First-principles data

[r2SCAN meta-GGA] Hf4O [Pm-3m, No. 221]: density of electronic states g(E) within roughly 0.4 eV on either side of the Fermi level = 0.666 states/eV per atom